Computed values

When Hf3VSe6Te2 in Pm is calculated with r2SCAN+D3(BJ), the atomic volume is 25.6 Å^3/atom.